- Zn2MnSbO6 in P1: r²SCAN+U sizes of spin moments (with spin-orbit coupling, Mn) 3.35 μB
- GaCo6Fe in P-6m2, #187: r2SCAN meta-GGA absorption of a small sphere in water (400 to 700 nm) 12 μm²/μm³, absorption of a small sphere in water (700 to 1350 nm) 4.2 μm²/μm³